A sheet of BiSbSe<sub>2</sub>Te was studied in PBE+D3(BJ), where its electron affinity equals 4.65 eV. Experimentally, unstrained SiC (cubic, F-43m) has a smallest direct gap of 6.0 eV (300 K). Within HSE06@PBE, 4H-SiC (-3% biaxial strain in the (0001) plane) is found to have a theoretical smallest direct gap of 4.294 eV.